First-principles data

HSE06 on r²SCAN geometries predicts that an O atom (bonded to 1 In, 2 Ga and 1 Zn; to 2 Ga and 1 Zn without the defect; 3.46 Å from the defect) at interstitial H (charge -1; as a hydroxyl; nearest metals Ga at 2.5 Å, In at 2.8 Å, Zn at 3.1 Å, Ga at 3.2 Å and Zn at 5.4 Å) in InGaZnO4 (amorphous, low density, 5.24 g/cm³) (remark: such values missed their lab check; a learned potential made the glass; it may ionize in a larger cell; metals trap two of the electrons, and in HSE06 such forms are almost never as stable as charge +1; includes a lasting rearrangement of the glass) has an electric quadrupole coupling constant C_Q of the O-17 nucleus of -4.19 MHz.